formula	case	functional	remark	result
polar o-HfO2 with 6.25% of the cations replaced by Gd and 1.56% of the O sites left vacant as compensation	epitaxially strained to the (001) plane of the polar phase at +2% biaxial strain, in its own lowest-energy orientation, single Hf30Gd2O63 SQS	r2SCAN meta-GGA	not checked against measurements	pseudocubic lattice parameter, shortest axis 4.999 angstrom; intermediate pseudo-cubic cell parameter 5.150 angstrom; longest edge of the pseudocubic cell 5.372 angstrom
B4 ZnO	indium dopant on a zinc site next to a zinc vacancy, μ_tot(q = 0) = 1 μB, μ_tot(q = -1) = 0 μB	HISS + one-dimensional multiphonon theory with HSE06 coupling	such values missed their lab check badly, and real capture can be far faster	σn(T = 300 K) for direct multiphonon capture of an electron at a defect of charge 0 2.8e-19 cm²
a-Al2O3 on a-InGaZnO4	O atom (bonded to 1 Al at 1.77 Å and 2 In at 2.02 to 2.15 Å; 3.1 Å from the defect's centre; 2.0 Å into the amorphous InGaZnO4 from the interface) at an O vacancy with added S (charge 0; 1.6 Å into the amorphous InGaZnO4 from the interface) in a stack	r2SCAN ΔSCF on HSE06 geometries	atoms' shifts narrowly missed their lab check; one small model of the interface	EB(O 1s, with defect) − EB(O 1s, same atom without defect) 0.30 eV
gaseous Mo(vtms)(CO)4	name: tetracarbonyl(vinyltrimethylsilane)molybdenum	ωB97M-V//ωB97X-D3(BJ)	not checked against measurements; far from the other functionals; a structure keeps a stray imaginary mode	adiabatic ionization potential 7.04 eV